Formula & Case & Functional & Remark & Result \\
\hline
aqueous reaction of water with the SiO$_{2}$ model cluster Si(OSiH$_{3}$)(OH)$_{2}$-OSiH$_{3}$ that breaks the Si–O bond & 2 further explicit waters, in pure water, associative path & ωB97M-V/SMD//B3LYP-D4 & this method missed its lab check; in ωB97M-V/SMD it lies below a neighboring minimum, so is no barrier from that side & G(TS2) − G(separated reactants) for H transfer at 25 °C 88.4 kJ/mol; G(TS3) − G(separated reactants) at 25 °C for Si–O bond breaking with 2 H transfers 89.8 kJ/mol \\
cleavage of the Sn–O bond by H$_{3}$PO$_{4}$ in water for the Sn(OH)$_{2}$F-OSn(OH)$_{3}$ cluster model of SnO$_{2}$ & 3 further explicit waters, etchant at 1 mol/L, a path on which the metal first binds the new group & ωB97M-V/C-PCM//B3LYP-D4 & this method missed its lab check; no saddle was found, so a constrained structure stands in for it; includes the metal's uptake of water; the metal may hold too few waters; forms with a further bridge, which can be much lower, were left out & Gibbs free energy ΔG at 25 °C of the second transition state, in which the Sn–O bond breaks and H is transferred, referenced to infinitely separated reactants -69.9 kJ/mol \\
hydrolysis of Si(OH)$_{3}$–GeH$_{3}$ (a cluster mimicking SiGe) at the Si–Ge bond promoted by NH$_{3}$(aq) & 3 further explicit waters, etchant at 1 mol/L, associative path & r2SCAN-D4/SMD//B3LYP-D4 & this method missed its lab check; in ωB97M-V/SMD it lies below a neighboring minimum, so is no barrier from that side & G(TS2) − G(separated reactants) for H transfer at 25 °C 40.5 kJ/mol; ΔG‡ for Si-Ge bond cleavage via TS3 measured from the separated reactants at 25 °C 36.7 kJ/mol \\
the aqueous cleavage of the Ge-Ge bond of Ge(OH)-Ge at a corner of a ten-atom cage cut from germanium and capped with H, as on a (111) face (a cluster model of germanium) by HF2⁻ & 3 further explicit waters, etchant at 1 mol/L, associative path & PBE0-D3(BJ)/SMD//B3LYP-D4 & this method missed its lab check; no saddle was found, so a constrained structure stands in for it & ΔG‡ measured from the separated reactants at 25 °C (TS2: Ge–Ge scission and H transfer) 122.6 kJ/mol \\
the aqueous cleavage of the Si-O bond of Si(OH)3-OSi(OH)2F (a cluster model of SiO2) by H3PO4 & 3 further explicit waters, etchant at 1 mol/L, associative path & PBE0-D3(BJ)/SMD//B3LYP-D4 & this method missed its lab check; in ωB97M-V/SMD it lies below a neighboring minimum, so is no barrier from that side & G(TS2) − G(separated reactants) for H transfer at 25 °C 45.0 kJ/mol \\
hydrolysis of the Ge-Ge bond in GeH$_{2}$(GeH$_{3}$)-GeH$_{3}$ (a cluster model of germanium) in aqueous solution & 4 further explicit waters, in pure water, direct path with no adduct & ωB97M-V/SMD//B3LYP-D4 & this method missed its lab check; in ωB97M-V/SMD it lies below a neighboring minimum, so is no barrier from that side & G(TS2) − G(separated reactants) for H transfer at 25 °C 159.2 kJ/mol \\
H$_{3}$PO$_{4}$-promoted Si–N hydrolysis of the silicon nitride model cluster Si(OH)$_{3}$-NHSiF$_{3}$ in water & 3 further explicit waters, etchant at 1 mol/L, associative path & ωB97M-V/C-PCM//B3LYP-D4 & this method missed its lab check; in ωB97M-V/SMD it lies below a neighboring minimum, so is no barrier from that side & G(TS2) − G(separated reactants) for H transfer at 25 °C 54.0 kJ/mol; ΔG‡ for Si-N bond cleavage via TS3 measured from the separated reactants at 25 °C 41.9 kJ/mol \\